Q: What does r²SCAN give for As2CrNi [Pnnm]?
A: The d ln μ/d ln V of the magnetic moment μ is 1.25 and the B is 105 GPa.

Q: What does r²SCAN give for MnCo3Al2 [P-3m1]?
A: The d ln μ/d ln V of the magnetic moment μ is 0.89 and the B is 189 GPa.

Q: What does r²SCAN give for FeSb2Zn [P-3m1]?
A: The d ln μ/d ln V of the magnetic moment μ is 1.12 and the B is 65.4 GPa.

Task: estimate the r²SCAN result for LaMn4Sn6 [I-42m].
Answer: d ln μ/d ln V of the magnetic moment μ 1.26 and B 45.2 GPa

Q: What does r²SCAN give for AuRh4Ti5 [Pmmm]?
A: The d ln μ/d ln V of the magnetic moment μ is 1.78 and the B is 186 GPa.

Task: estimate the r²SCAN result for Pd9Pt2Zn [P4/mmm].
Answer: d ln μ/d ln V of the magnetic moment μ 2.95 and B 192 GPa

Q: What does r²SCAN give for BCo6Zr2 [Fm-3m]?
A: The d ln μ/d ln V of the magnetic moment μ is 1.53 and the B is 210 GPa.

Task: estimate the r²SCAN result for MnAu2 [I4/mmm].
Answer: d ln μ/d ln V of the magnetic moment μ 0.31 and B 128 GPa

Task: estimate the r²SCAN result for BiNiTi3 [P2_1/m].
Answer: d ln μ/d ln V of the magnetic moment μ 3.56 and B 103 GPa

Task: estimate the r²SCAN result for Co4CuTi5 [P4/mmm].
Answer: d ln μ/d ln V of the magnetic moment μ 1.93 and B 155 GPa

Task: estimate the r²SCAN result for ORb6 [P6_3/m].
Answer: d ln μ/d ln V of the magnetic moment μ -0.18 and B 3.2 GPa

Task: estimate the r²SCAN result for CoInSn4 [C2/c].
Answer: d ln μ/d ln V of the magnetic moment μ 1.87 and B 43.9 GPa

Q: What does r²SCAN give for CoMgY [Cmcm]?
A: The d ln μ/d ln V of the magnetic moment μ is 0.75 and the B is 53.0 GPa.

Q: What does r²SCAN give for TiYZn2 [P4/mmm]?
A: The d ln μ/d ln V of the magnetic moment μ is 1.85 and the B is 82.4 GPa.

Q: What does r²SCAN give for Fe2NbPt9 [P4/mmm]?
A: The d ln μ/d ln V of the magnetic moment μ is 0.27 and the B is 253 GPa.

Task: estimate the r²SCAN result for CoNiSc3 [Pmmn].
Answer: d ln μ/d ln V of the magnetic moment μ 3.22 and B 89.7 GPa